| Compound | System | Method | Remark | Encounter complex energy relative to the infinitely separated molecule and glass [eV] |
|---|---|---|---|---|
| organosilicate glass (SiCOH) with two methyl groups to three Si (modelled as Si27C18O45H54) | reaction Si-O + HF → Si-F + H-O of one molecule with one Si-O bond, at one 1.63 Å bond picked as typical, with the attacked Si bonded to 3 O and 1 C, and the leaving O to 2 Si at an angle of 148° to the bond | PBE0-D3(BJ) on r2SCAN+rVV10 geometries | not checked against measurements; the glass is a bond-switching model | 0.40 |